Calculated properties

At the r²SCAN level, CaCoCu2O4 (space group P4/mmm, no. 123) (remark: doubtful) shows a cell volume per atom of 12.1 Å³ per atom.
At the PBEsol level, La<sub>2</sub>NiSi (space group R3m) (on the lattice of La2NiGa) shows an ab-plane ρ × λ of 32.33 10⁻¹⁶ Ω m² and a ρλ along the c-axis of 39.33 10⁻¹⁶ Ω m².